DFT results

| compound | space group | case | theory | remark | result |
|---|---|---|---|---|---|
| aqueous cleavage of the Si-O bond of Si(SiH3)3-OH (a cluster model of silicon) by HF2⁻ | - | microsolvated by 3 extra waters, 1 mol/L etchant, associative route | PBE0-D3(BJ)/SMD//B3LYP-D4 | this method missed its lab check; in ωB97M-V/SMD it lies below a neighboring minimum, so is no barrier from that side | Gibbs energy of the second transition state relative to the separated reactants (Si-O breaks and H transfer, 25 °C) 43.8 kJ/mol |
| wurtzite-type AlN with indium substituted on 16.7% of the cation sites | - | (0001) film, εxx = εyy = 0%, single SQS cell (Al40In8N48) | r2SCAN+rVV10 | - | density 4.156 g/cm³; effective polar phonon frequency (perpendicular to c) 631 cm-1; effective polar phonon frequency (along c) 583 cm-1 |
| F-for-O substitution in amorphous In-Ga oxide with 3 In to every 1 Ga | - | averaged across sites, EF at the CBM, relative to half the F2 and half the O2 energies | r²SCAN | a learned potential made the glass; not checked against measurements; some sites trap no further electrons; some of its traps are shallow in r2SCAN, and may ionise in a larger cell | formation energy (charge -1) 1.63 eV |
| Ga(C2H4)(C2H5)2 + H2 abstraction channel of the gas-phase H + Ga(C2H5)3 reaction | - | - | ωB97M-V//ωB97X-D3(BJ) | - | reaction enthalpy at 298 K -59.0 kJ/mol; Gibbs energy of reaction at 100 °C and 1 bar -64.7 kJ/mol; Gibbs energy of reaction at 200 °C and 1 bar -67.0 kJ/mol; Gibbs energy of reaction at 300 °C and 1 bar -69.6 kJ/mol; Gibbs energy of reaction at 400 °C and 1 bar -72.3 kJ/mol |
| loss of H⁻ from gaseous PHBr2⁻ to give PBr2 | - | - | ωB97M-V//ωB97X-D3(BJ) | not checked against measurements | dissociation energy at 0 K 3.86 eV |
| tetragonal Re2Al intermetallic | I4/mmm, tetragonal | substitutional O (O_Re) in the off-centre configuration | LAK + defect scattering theory | not checked against measurements | residual resistivity in the dilute limit (averaged over directions) 34.9 μΩ cm per at.% |
| neutral Sb atom interacting with a neutral Pb atom in vacuum | - | minimum-energy electronic state among those found | scalar-relativistic r2SCAN | - | highest occupied orbital energy (0.4 Å apart) -4.62 eV; highest occupied orbital energy (0.45 Å apart) -4.15 eV; highest occupied orbital energy (0.5 Å apart) -3.79 eV; highest occupied orbital energy (0.6 Å apart) -4.19 eV; highest occupied orbital energy (0.7 Å apart) -1.71 eV; highest occupied orbital energy (0.8 Å apart) -1.59 eV |
| neutral N atom interacting with a neutral Te atom in vacuum | - | lowest state found, E(AB) − E(A) − E(B) | scalar-relativistic r2SCAN | not checked against measurements | interaction energy (0.45 Å apart) 1033.1 eV; interaction energy (0.5 Å apart) 767.0 eV; interaction energy (0.6 Å apart) 435.3 eV; interaction energy (0.7 Å apart) 259.4 eV; interaction energy (0.8 Å apart) 162.1 eV; interaction energy (0.9 Å apart) 104.0 eV |
| B at the (20-21)[1-210] symmetric tilt grain boundary in hcp Ru | - | one solute atom per 0.72 nm² | r²SCAN | only its sign was checked against measurements; the host has moments that may be an artifact | Rice-Wang change in the work of separation per solute atom (negative if embrittling) (solute left where the cleavage finds it) 0.23 eV; change in the work of separation per area (solute left where the cleavage finds it) 0.05 J/m² |
| isolated AlN(110) slab of 10 cation planes built from the B1 (Fm-3m) phase | - | no adsorbates | r2SCAN+rVV10 | not checked against measurements | spacing between cation layers 1 and 2 (counted from the surface, mean of both faces) 1.202 Å; spacing between cation layers 2 and 3 (counted from the surface, mean of both faces) 1.553 Å; spacing between cation layers 3 and 4 (counted from the surface, mean of both faces) 1.372 Å; spacing between cation layers 4 and 5 (counted from the surface, mean of both faces) 1.453 Å; spacing between cation layers 5 and 6 (counted from the surface, mean of both faces) 1.404 Å |
| the gas-phase reaction Mo(MeCp)(CO)(NO) + B(OH)(OSiH3)2 → MoH(OB(OSiH3)2)(MeCp)(CO)(NO) | - | second reactant: a molecular model of boron's hydroxyl; surface modeled: silica | PW6B95-D3(BJ)//ωB97X-D3(BJ) | not checked against measurements | reaction enthalpy at 298 K -108.6 kJ/mol |
| In-Ga-Zn oxide (amorphous, 5:1:6 metal atomic ratio) | - | In atom (neighbours O at 2.13, 2.18, 2.19, 2.21 and 2.34 Å; H at 2.01 Å; nearest metal Zn at 3.12 Å; 2.01 Å from the defect) at an O vacancy holding two H (charge 0; as two H on metals; the missing O was bonded to 3 In; nearest metals In at 2.0 Å, In at 2.4 Å, In at 2.5 Å, In at 2.6 Å and In at 3.1 Å) | HSE06 on r2SCAN geometries | such values missed their lab check, which had only other elements; a learned potential made the glass; includes a lasting rearrangement of the glass | quadrupole coupling C_Q of ¹¹⁵In -156 MHz; field-gradient asymmetry η 0.58 |
| surface-bound TaF3 on silicon-terminated TaSi2(10-12) | - | - | detailed balance with unit sticking on rev-vdW-DF2 | this method missed its lab check on binding energies; some starts fell apart, so it may be short-lived | log10 of the desorption rate constant in s⁻¹ (200 °C) -14.8; log10 of the desorption rate constant in s⁻¹ (300 °C) -9.3; log10 of the desorption rate constant in s⁻¹ (400 °C) -5.4 |
| cubic In2O3 | - | Fe_In center, S6-symmetric In site, charge +2, 3 unpaired electrons, no free-carrier scattering, 1e20 defects/cm³ | PBEsol (partly with r2SCAN force constants) + T-matrix and Boltzmann transport | the same calculation in r2SCAN missed its lab check on dopants that give free carriers; the defect's scattering is probably a little low; leaves out scattering by the defect's spin or reorientation; the change in the bonds probably reaches beyond the atoms calculated | lattice thermal conductivity at 300 K (with only the defect's force-constant change) 11.4 W/(m K) |
| gas-phase DEA reaction ZrCl4(AsH3) + e⁻ → ZrCl3(AsH3)⁻ + Cl | - | - | ωB97M-V//ωB97X-D3(BJ) | not checked against measurements | thermochemical threshold energy at 0 K 3.36 eV |
| in-plane V_Te–V_Te complex in freestanding single-layer 2H-MoTe2 | - | - | r2SCAN+rVV10 with spin–orbit coupling | such values missed their lab check | transition level above valence band (-1/-2) 1.25 eV; transition level below conduction band (-1/-2) -0.21 eV; transition level relative to the vacuum level (-1/-2) -3.69 eV |